When Cu2V7S12 (space group P-1) is calculated with r²SCAN, the atomic volume is 16.6 A^3/atom. We ran r²SCAN+rVV10 on K3Dy2HoSe6 (space group C2/m) and found that its atomic volume is 28.3 A^3/atom. We ran r²SCAN+rVV10 on W3MoSe2S6 (space group P-6m2) and found that its atomic volume is 18.7 A^3/atom. When CeHg3 (space group P6_3/mmc) is calculated with r²SCAN, the atomic volume is 25.3 A^3/atom.